Computed values

With r²SCAN, we obtain for Zn3Ta14S24 [P1] an electronic density of states N(EF) with SO coupling of 0.04 per eV per atom and a SOC-corrected cohesive energy of 5.56 eV per atom.